{"compound": "W4Nb3", "space_group": "C2/m", "system": "on the lattice of W4Mo3", "method": "r2SCAN meta-GGA", "theoretical band gap [eV]": 0.00}